We ran DFT-r2SCAN on Ag4Sn3Te8Y (space group R-3m, no. 166) and found that its density ρ is 6.97 g/cm3, its ΔE vs. competing phases is 34 meV per atom, its cohesive energy of the solid is 3.11 eV per atom and its total density of states (TDOS) at E_F is 0.23 per eV per atom.